Cu in Fm-3m, #225, substitutional-interstitial F-O pair (F on the Cu site), 108-site supercell, pair separation 3.26 Å, 1 common host neighbor, O coordinated by 6 Cu
functional: DFT-r2SCAN
remark: not checked against measurements; the interaction reaches far, so further shells and periodic images may matter
binding energy (positive if they attract): 0.081 eV

gas-phase reaction Sb(nPr)3 → Sb(nPr)2 + nPr
functional: ωB97M(2)//PBE0-D3(BJ)
bond dissociation enthalpy at 298 K: 245.3 kJ/mol

monoclinic HfO2 in P21/c, #14, Au(i) center, charge +2, spin 1/2, about Ci symmetry, nucleus: O with 3 Hf at 2.03 to 2.14 Å, 4.75 Å from the atom with the most spin, mean of 2 alike
functional: DFT-HSE06
remark: this charge is never the stable one
isotropic ¹⁷O hyperfine coupling a: -2.52 MHz
axial ¹⁷O hyperfine coupling b (A∥ = a + 2b): -1.18 MHz
quadrupole coupling eQVzz/h of ¹⁷O: 0.72 MHz
field-gradient asymmetry η: 0.86
net spin on the atom (in its Voronoi cell): 0.007 electrons
net p spin on the atom (in its PAW sphere): 0.005 electrons

gas-phase dissociative ionization e⁻ + InMe2F → InMe2⁺ + F + 2 e⁻
functional: B2GP-PLYP-D3(BJ)//ωB97X-D3(BJ)
remark: not checked against measurements
thermochemical threshold energy at 0 K: 10.97 eV

dissociation of an adsorbed C6 chain into CCCC* and C2* on the Ru(10-15) surface, chain-C6: a chain of bare carbon atoms
functional: harmonic transition-state theory on optB88-vdW//rev-vdW-DF2
remark: the same calculation in rev-vdW-DF2 missed its lab check on barriers
log10 of the forward rate constant in s⁻¹ (200 °C): 3.8
log10 of the forward rate constant in s⁻¹ (300 °C): 5.5
log10 of the forward rate constant in s⁻¹ (400 °C): 6.6
log10 of the backward rate constant in s⁻¹ (300 °C, per site at unit coverages): -2.0

CH3C adsorbed on Si-terminated ZrSi2(021) (axes c < a < b)
functional: rev-vdW-DF2
shortest bond from adsorbate C to surface Si: 1.89 Å
shortest bond from adsorbate C to surface Zr: 2.56 Å
C-C bond length within the adsorbate: 1.55 Å
C-H bond length within the adsorbate: 1.10 Å

hexagonal BN, P(i) center
functional: DD-RSH-CAM
remark: a lower state may be missing; this method missed its lab check
transition level above valence band (+3/+2): 1.11 eV
transition level below conduction band (+3/+2): 5.62 eV
transition level above valence band (+2/+1): 1.37 eV
transition level below conduction band (+2/+1): 5.36 eV
transition level above valence band (+1/0): 2.56 eV
transition level below conduction band (+1/0): 4.17 eV

gaseous RuO(OH), name: hydroxooxoruthenium
functional: ωB97X-D3(BJ)
remark: a ground state's spin is unsure
harmonic wavenumber (mode 1 of 6 in ascending order): 141 cm-1
harmonic wavenumber (mode 2 of 6 in ascending order): 416 cm-1
harmonic wavenumber (mode 3 of 6 in ascending order): 516 cm-1
harmonic wavenumber (mode 4 of 6 in ascending order): 742 cm-1
harmonic wavenumber (mode 5 of 6 in ascending order): 1101 cm-1
harmonic wavenumber (mode 6 of 6 in ascending order): 3957 cm-1

a-InGaZnO4, Ga atom (bonded to 5 O; to 4 O without the defect; 3.22 Å from the defect) at an O vacancy holding one H (charge +1; as H on metal; the missing O was bonded to 2 Ga and 2 Zn; nearest metals Zn at 1.7 Å, Ga at 1.7 Å, Ga at 2.3 Å, Zn at 2.6 Å and Zn at 3.6 Å)
functional: DFT-r2SCAN
remark: such values missed their lab check; a learned potential made the glass
quadrupole coupling C_Q of ⁷¹Ga: 29.8 MHz
field-gradient asymmetry η: 0.31

a-SiO2 with a surface OH coverage of 4.1 per nm², reaction O-H* + MoCl5 → O-MoCl4* + HCl at a full inhibitor layer of butyl(dimethylamino)dimethylsilane (bound by SiMe2(nBu)(NMe2) + H* → SiC6H15* + C2H7N; 2.1 per nm²), lateral cell area 1.45 nm², under 10 Pa of gas
functional: transition-state theory on rev-vdW-DF2//r2SCAN+rVV10
remark: not checked against measurements; from a constrained structure, not a true saddle; one patch of a glass that a learned potential made; the slab has a lower form; with estimated vibrations
log10 of the net rate per site in s⁻¹, ignoring competing reactions (250 °C): -7.0
log10 of the net rate per site in s⁻¹, ignoring competing reactions (400 °C): -5.6
log10 of the net rate per site in s⁻¹, ignoring competing reactions (550 °C): -4.6

a-Ga-Zn-O (cation ratio Ga:Zn = 1:1), Ga atom (bonded to 4 O at 1.80 to 1.90 Å), quenched structure 1, no defects
functional: r2SCAN with semicore states
remark: such values missed their lab check; a learned potential made the glass
quadrupole coupling C_Q of ⁷¹Ga: 15.7 MHz

H-passivated GaN(0001) (2×2) surface with N adatoms, neutral Zn atom on Ga's site, A = 1.05 nm² per surface cell
functional: r2SCAN+rVV10
remark: this method missed its lab check; includes a rearrangement of the surface; the polar slab has an unscreened field
segregation energy from the fifth atomic layer to the top atomic layer (a site that bears an adatom) (negative if favourable): -0.85 eV

one C atom filling a monovacancy 3.1 Å beneath the W(100) surface, relaxed C position: off-site
functional: RPBE on rescaled rev-vdW-DF2 geometries
remark: the same calculation in rev-vdW-DF2 missed its lab check on pure metals
substitution energy (C taken from gaseous CH4 minus 2 H2, W returned to solid W): 4.40 eV
segregation energy (from the like site 4.6 Å deep, negative if this site is favored): 0.01 eV

surface reaction CH2CH_ads → CH2C_ads + H_ads on single-crystal Ir(211)
functional: harmonic transition-state theory on optB88-vdW//rev-vdW-DF2
remark: the same calculation in rev-vdW-DF2 missed its lab check on barriers
log10 of the forward rate constant in s⁻¹ (200 °C): 7.1
log10 of the forward rate constant in s⁻¹ (300 °C): 8.1
log10 of the forward rate constant in s⁻¹ (400 °C): 8.8
log10 of the backward rate constant in s⁻¹ (300 °C, per site at unit coverages): 6.6

the gas-phase dissociative ionization e⁻ + FeBr(CO)3 → FeBr(CO)2 + CO⁺ + 2 e⁻
functional: r2SCAN-D4//ωB97X-D3(BJ)
remark: not checked against measurements; a ground state's spin is unsure
thermochemical threshold energy at 0 K: 15.17 eV

W at the Σ5 (310)[001] symmetric tilt grain boundary in bcc Mo, substituting for Mo, 6.37 solute atoms per nm²
functional: PBEsol + Landauer transport
remark: the same calculation in r2SCAN missed its lab check on pure metals' clean boundaries; the solute hardly binds there; the solute's site lies off the boundary plane; may not be converged
specific resistance added to the clean boundary's: 0.027 fΩ m²
specific resistance: 0.665 fΩ m²
mean electron reflection probability: 45.7 %
Landauer conductance per area: 0.6875 ×10¹⁵ S/m²